Calculated properties

intermetallic RhCd2 (space group P4/mmm), under -0.8% of biaxial strain in the (001) plane | PBEsol | lattice parameter along the a axis 4.480 angstrom | c-axis length 3.020 angstrom
titanium aluminum oxide TiAlO3 (space group R3c) | PBEsol | lattice parameter along the a axis 4.959 angstrom | c-axis length 13.33 angstrom | ρ 4.311 g/cm^3 | mean NN distance 1.898 angstrom | mean Al–neighbor distance (6 nearest neighbors) 1.932 angstrom
tetragonal WSi2 (space group I4/mmm), Mo substituting for W, under -3.6% of biaxial strain in the (001) plane, 1 in 9 | PBEsol | lattice parameter along the a axis 3.089 angstrom | c-axis length 7.954 angstrom | average distance from the dopant site to its 10 nearest neighbors 2.571 angstrom | volume change per atom -0.027 %
GeSi2N4 (space group I-42d), aluminum on the silicon site, 1 in 8 | PBEsol | lattice parameter along the a axis 6.582 angstrom | c-axis length 6.666 angstrom | average distance from the dopant site to its 4 nearest neighbors 1.859 angstrom | volume change per atom 1.575 %
Zn6SSe5 (space group P3m1) | PBEsol | lattice parameter along the a axis 3.944 angstrom | c-axis length 19.44 angstrom
CrCo3Si4 (space group R3) | PBEsol | lattice parameter along the a axis 6.267 angstrom | c-axis length 7.729 angstrom
fluorite-type cobalt disilicide, zinc on the cobalt site, 1 in 8 | PBE | lattice parameter along the a axis 5.404 angstrom | average distance from the dopant site to its 8 nearest neighbors 2.472 angstrom | volume change per atom 2.620 %
B2 MgAg (space group Pm-3m), Cd substituting for Mg, 1 in 16 | PBE | lattice parameter along the a axis 3.336 angstrom | average distance from the dopant site to its 8 nearest neighbors 2.929 angstrom | volume change per atom 0.256 %
Cd5ZnS3Se3 (space group P3m1) | r²SCAN | lattice parameter along the a axis 4.185 angstrom | c-axis length 20.69 angstrom
covellite CuS (space group P63/mmc), N substituting for S (4-fold site), 16.7% N | PBEsol | lattice parameter along the a axis 3.633 angstrom | c-axis length 15.85 angstrom | average distance from the dopant site to its 4 nearest neighbors 2.042 angstrom | volume change per atom -7.801 %
Li2ZrMoO6 (space group R3) | PBE | lattice parameter along the a axis 5.222 angstrom | c-axis length 14.03 angstrom
ordered InP0.5As0.5 (space group R3m) | PBE | lattice parameter along the a axis 4.293 angstrom | c-axis length 21.05 angstrom | ρ 4.976 g/cm^3 | mean NN distance 2.607 angstrom | minimum nearest-neighbour distance 2.584 angstrom